HSE gives Cu2Be (space group I4/mmm) a minimum optical phonon frequency ω_min at the Γ point (imaginary modes negative) of 178.1 1/cm.